First-principles data

We ran PBEsol ΔSCF on r²SCAN geometries on a N_Se-V_Se pair in 2H-tungsten diselenide (2H polytype, at the measured lattice, charge -1, atom: W with 1 N at 1.99 Å and 4 Se at 2.52 to 2.54 Å, 2.0 Å from the defect) (remark: such values missed their lab check, which had only other elements; the ground state's spin is unsure) and found that its W 4f core-level shift relative to the perfect crystal is -0.29 eV.
We ran HSE06 ΔSCF on r²SCAN geometries on Mo on W's site in 2H-WS2 (P63/mmc) (2H polytype, at the measured lattice, charge 0, atom: W with 6 S at 2.40 Å, 3.2 Å from the defect) (remark: such values missed their lab check, which had only other elements) and found that its W 4f core-level shift relative to the perfect crystal is 0.02 eV.